crystal, theory, remark, acceptor level [eV], log10 of the compensating charge per cm³
"lithium-doped Cu2O with a dopant concentration of 10^18 cm⁻³, annealed at 400 °C after growth at 600 °C, an anion share of 0.2 and a hydrogen partial pressure of 10^−2 bar", r²SCAN, "hydrogen from H2 or its compound with the anion, whichever gives it the lower chemical potential", 0.145, 13.69